Simulation summary

formula	space group	case	method	remark	highest optical phonon frequency at Γ [cm^-1]
trigonal ScGaWO$_{6}$	P-31c, trigonal	-	GGA-PBEsol	without LO-TO splitting	801
orthorhombic La$_{3}$RuIn	Fmmm, orthorhombic	-	PET-OMat-S (machine-learned potential)	without LO-TO splitting	154
orthorhombic Ag$_{3}$In$_{5}$	Pmmm, orthorhombic	-	PET-MAD-S 1.6 (machine-learned potential)	without LO-TO splitting	139
trigonal CdHgSTe	P3m1, trigonal	+1.5% (11-20) biaxial strain, out-of-plane dimension fixed	LDA	without LO-TO splitting	242
orthorhombic ZrAuAl	Imma, orthorhombic	-	PET-MAD-S 1.6 (machine-learned potential)	without LO-TO splitting	403
hexagonal PtAu$_{4}$In	P-6m2, hexagonal	-	MACE-MPA-0 (machine-learned potential)	without LO-TO splitting	151
orthorhombic KAlHf$_{2}$O$_{6}$	Amm2, orthorhombic	-	PET-OMat-S (machine-learned potential)	without LO-TO splitting	893
BaHSeBr	P63mc	-	GGA-PBEsol	without LO-TO splitting	2350